Simulation summary

Formula  Symmetry  Method  Formation energy [eV/atom]
Hf2ZnN  P63/mmc  DFT (r2SCAN)  -1.06
Ge<sub>31</sub>Si  P-4m2  DFT (r2SCAN)  0.00